Simulation summary

| compound | case | theory | remark | result |
|---|---|---|---|---|
| TiN(111), with a full layer of O in the places of the next N, and H on one O in three versus amorphous HfO2 with 6.7 OH per nm² | initial uptake of tetrakis(tert-butoxo)hafnium with no inhibitor, precursor at 10 Pa | transition-state theory on optB88-vdW//r2SCAN+rVV10 (no better than guessing on published processes) | r2SCAN+rVV10 missed its lab check on sticking probabilities; first steps on ideal surfaces, not a film's selectivity; one patch of a glass that a learned potential made; this approach missed its lab check on selectivity | log₁₀(r(oxidised TiN)/r(HfO2)), T = 150 °C 0.0; log₁₀(r(oxidised TiN)/r(HfO2)), T = 250 °C 0.0; log₁₀(r(oxidised TiN)/r(HfO2)), T = 350 °C -0.1 |
| clean CoSi2(111) terminated by a Si-Co-Si trilayer | reaction MoCl5 → MoCl4* + Cl* at a full inhibitor layer of aniline (bound by aniline → C6H6N* + H*; 3.6 per nm²), 1.10 nm² supercell | optB88-vdW//r2SCAN+rVV10 | not checked against measurements; an unconfirmed saddle | ΔE‡ relative to the separated reactants -0.59 eV; inhibitor-induced shift in transition-state energy (inhibited minus uninhibited surface, each at its best site) 1.70 eV |